We ran r2SCAN+rVV10 on PbEu₂SnTe₄ (lead europium tin telluride) (#123) and found that its me* (DOS) is 0.64 m_e, its effective density of states at the conduction band edge at room temperature is 1.3e+19 cm^-3, its ΔE to next CB (same spin) is 0.01 eV, its mh* is 7.4 m_e, its hole DOS mass mdh is 7.8 m_e and its effective DOS Nv (T = 300 K) is 5.5e+20 cm^-3.
We ran r2SCAN+rVV10 on (NH₄)₂H₂P₂O₆ (#56) and found that its me* (DOS) is 1.0 m_e, its effective density of states at the conduction band edge at room temperature is 2.7e+19 cm^-3, its gap to the next-higher conduction band is 0.49 eV, its mh* is 5.1 m_e, its hole DOS mass mdh is 8.3 m_e and its effective DOS Nv (T = 300 K) is 6e+20 cm^-3.
When CuMoF₆ (copper molybdenum fluoride) (#139) is calculated with r2SCAN+U, the me* (DOS) is 1.1 m_e, the effective density of states at the conduction band edge at room temperature is 3e+19 cm^-3, the ΔE to next CB (same spin) is 2.39 eV, the energy separation to the opposite-spin conduction band minimum is 1.37 eV, the mh* is 5.8 m_e and the hole DOS mass mdh is 11 m_e.
We ran r2SCAN+U on NaLi2CrF6 (R3) and found that its me* (DOS) is 20 m_e, its effective density of states at the conduction band edge at room temperature is 2.3e+21 cm^-3, its ΔE to next CB (same spin) is 0.02 eV, its energy separation to the opposite-spin conduction band minimum is 0.85 eV, its mh* is 22 m_e and its hole DOS mass mdh is 25 m_e.